DFT results

Within r2SCAN meta-GGA, an O atom (bonded to 2 In and 2 Zn; 3.59 Å from the defect) at an O vacancy holding one H (charge +1; as H on metal; the missing O was bonded to 1 In and 3 Zn; nearest metals Zn at 1.9 Å, Zn at 2.3 Å, In at 2.6 Å, Zn at 2.9 Å and Ga at 3.2 Å) in amorphous InGaZnO4 (cooled at 270 K/ps) (remark: not checked against measurements; a learned potential made the glass; includes a lasting rearrangement of the glass; without the cell's charged background, about 0.2 eV higher per unit of positive charge; with the core hole its sign may differ) is found to have an initial-state O 1s binding-energy shift (relative to its element's mean in the defect-free film) of -0.11 eV and an initial-state O 1s binding-energy shift (relative to the same atom without the defect) of -0.12 eV.